CuAlCr4S8 (space group I-4m2), Mn substituting for Cr, 1 in 8 | HSE06 | calculated widest DOS gap near the Fermi level EF: 0.418 eV | calculated energy separation between the highest filled and lowest empty states: 0.418 eV | total spin moment ms of the cell: 25 μ_B | maximum local spin moment: 3.755 μ_B